Calculated properties

Compound	Symmetry	Case	Theory	Remark	Result
AlMn₂	I4/mmm	point defect Co_Mn, 1 in every 18 substituted	DFT-PBEsol	-	DOS near EF (about ±0.4 eV) 0.841 states/eV per atom
YCaS₂	P4/mmm	(110) surface plane, t_film = 11.0 Å	MVS	doubtful	electron work function 1.82 eV
RuNbP	Pnma	(010) surface plane, t_film = 5.6 Å	WC	-	DOS near EF (about ±0.2 eV) 0.682 states/eV per atom
Cu₅Pt	C2/m	-	DFT-r2SCAN	-	cell volume per atom 12.2 Å^3/atom